DFT results

At the r2SCAN+rVV10 level, C_S–V_S complex with both defects in the same S plane of free-standing monolayer 2H-MoS$_2$ (remark: not checked against measurements) shows a formation energy when neutral (from graphite and α-S) of 6.89 eV. At the HSE06 level, Sn adsorbed on free-standing single-layer 2H-MoSe$_2$ (remark: not checked against measurements) shows a formation energy when neutral (from α-Sn) of 2.43 eV. According to rev-vdW-DF2, Ni interstitial impurity inside a free-standing trigonal-prismatic (2H) MoTe$_2$ monolayer (remark: not checked against measurements) has a formation energy when neutral (from fcc Ni) of 0.83 eV. According to r2SCAN+rVV10, an adatom of I on free-standing monolayer 2H-WSe2 (remark: not checked against measurements) has a formation energy when neutral (from solid I) of 0.80 eV. At the rev-vdW-DF2 level, P_Se in free-standing monolayer InSe (remark: a lower bound, as the guest's own compounds aren't counted; not checked against measurements) shows a formation energy when neutral (In-rich, with P from black P) of 0.96 eV and a formation energy when neutral (Se-rich, with P from black P) of 1.85 eV. According to rev-vdW-DF2, interstitial B inside the layer in free-standing monolayer 2H-WS2 (remark: the same atoms are lower as another defect; not checked against measurements) has a formation energy when neutral (from α-B) of 4.15 eV. At the rev-vdW-DF2 level, antimony on the boron site in freestanding monolayer h-BN (remark: depends on the cell's size; not checked against measurements) shows a formation energy when neutral (from solid Sb and α-B) of 4.55 eV. According to r2SCAN+rVV10, H on Se's site in free-standing monolayer 1T-SnSe2 (remark: depends on the cell's size; a lower bound, as the guest's own compounds aren't counted; not checked against measurements) has a formation energy when neutral (Sn-rich, with H from H2 gas) of 1.13 eV and a formation energy when neutral (Se-rich, with H from H2 gas) of 1.68 eV. According to r2SCAN+rVV10, cobalt atom replacing hafnium in a free-standing 1T-HfS$_2$ monolayer (remark: a lower bound, as the guest's own compounds aren't counted; not checked against measurements) has a formation energy when neutral (Hf-rich, with Co from hcp Co) of 5.76 eV and a formation energy when neutral (S-rich, with Co from hcp Co) of 0.56 eV.